ordered AlSe0.5S0.5, ultrathin sheet / DFT-PBEsol (remark: without LO-TO splitting) / top zone-centre optical mode 475 1/cm
SrBiCuS3 (Cmcm) / DFT-PBE (remark: doubtful) / orientationally averaged effective hole mass (harmonic average) 1.512 m₀